[vdW-DF-cx] Sr2RuS4 in I4/mmm, at 2 GPa: volume = 21.7 Å³ per atom
[MACE-MPA-0 (machine-learned potential)] Fe3WTi2 in #123: bulk modulus = 179 GPa
[HSE] GaIn3As3Sb in #38: calculated smallest direct gap = 0.338 eV, hole mass (harmonic mean over directions) = 0.061 m_e, shear modulus (Hill average) = 30.97 GPa, Young's modulus (Hill average) = 78.57 GPa, Poisson's ratio (Hill average) = 0.268, Vickers hardness (empirical estimate) = 4.677 GPa
[MS-B86bl] MoWNbS6 in #156 (remark: doubtful: it includes the strain energy of another functional's geometry): formation energy = -0.78 eV per atom